DFT results

compound  case  theory  remark  result
a-InGaZnO4 obtained at a quenching rate of 3 K ps⁻¹  Ga atom (neighbours O at 1.81, 1.85 and 1.88 Å; nearest metal Ga at 2.55 Å; 1.89 Å from the defect) with the most spin in its sphere at an O vacancy (charge +1; the missing O was bonded to 3 Ga; nearest metals Ga at 1.9 Å, Ga at 1.9 Å, Ga at 2.2 Å, Ga at 2.9 Å and Zn at 3.4 Å)  r2SCAN  not checked against measurements; a learned potential made the glass; this method's Ga and In couplings were 30 to 70% too small in two measured radicals; the isotropic part lacks core polarization; this form is never the stable one in HSE06  a_iso for ⁶⁹Ga 1350 MHz; smallest-magnitude principal value of the ⁶⁹Ga hyperfine tensor 1268 MHz; gallium-69 principal hyperfine parameter A of intermediate magnitude 1272 MHz; largest-magnitude principal value of the ⁶⁹Ga hyperfine tensor 1509 MHz
polar orthorhombic (Pca2_1) HfO2, Gd on 12.5% of cation sites, Ge on 6.25% of cation sites, compensating O vacancies on 3.12% of O sites  stress-free, one quasi-random Hf26Gd4Ge2O62 cell  HSE06 on r2SCAN+rVV10 geometries  not checked against measurements; 4f levels left out  calculated E_g (counting any defect levels) 5.27 eV
reaction MoCpN(CO)2* → MoN(CO)2* + (Cp)* on Mo(110)  -  r2SCAN+rVV10//rev-vdW-DF2  this method puts whole depositions too far uphill  reaction energy at infinite separation of the adsorbed species 0.69 eV
near-interfacial (V_O + 2 H) defect in the a-Al2O3/bixbyite In2O3(001) heterostructure  5.2 Å into the amorphous Al2O3 from interface 1  HSE06  one site in one model; a nearby site is lower; a lower state of another sort isn't counted; a lower structure may be missing; the passivant doesn't stay bonded at the defect; includes a wider rearrangement of the stack; not checked against measurements  reaction energy ΔE for passivation with a reservoir of H2 molecules and the Fermi level in the middle of the bixbyite In2O3 band gap (exothermic if ΔE < 0) -4.08 eV